Calculations on Cs2LiInBi2 [Ibam] with r2SCAN+rVV10 yield a m_h* along a of 0.30 m₀, a hole effective mass along [001] of 0.46 m₀ and an effective mass of holes in the b direction of 2.6 m₀.
Calculations on CaSb2F12 [P-1] with r2SCAN+rVV10 yield a hole effective mass m_h* at 3° to the [11−1] axis of 32 m₀ and a hole eff. mass (21° from bc-plane normal) of 43 m₀.
With r2SCAN+rVV10, we obtain for TlUSeS2 [Pmmn] an effective mass of holes in the b direction of 0.41 m₀, a hole effective mass along [001] of 1.5 m₀ and a m_h* along a of 2.4 m₀.
Calculations on NaCl5 [Cm, #8] with r2SCAN+rVV10 yield an effective mass of holes in the b direction of 1.2 m₀, a hole effective mass m_h* at 7° to the [101] axis of 1.3 m₀ and a hole effective mass m_h* at 7° to the [10−1] axis of 13 m₀.
With r2SCAN+rVV10, we obtain for Cs3RbCd2Br8 [P-3m1] a hole effective mass in the ab plane of 2.9 m₀ and a hole effective mass along [001] of 12 m₀.
Calculations on C8H8S4 [P21/c] with r2SCAN+rVV10 yield an effective mass of holes in the b direction of 8.0 m₀, an effective mass of holes at 2° to the ab-plane normal of 8.6 m₀ and a hole effective mass at 2° from the a axis of 25 m₀.
Calculations on PbSb2O6-type strontium metaantimonate with r2SCAN meta-GGA yield a hole effective mass in the ab plane of 8.2 m₀ and a hole effective mass along [001] of 3.1 m₀.
Calculations on BaTiSi2O7 [C2] with r2SCAN meta-GGA yield a hole effective mass m_h* at 13° to the [101] axis of 1.4 m₀, an effective mass of holes in the b direction of 2.2 m₀ and a hole effective mass m_h* at 10° to the [10−1] axis of 6.3 m₀.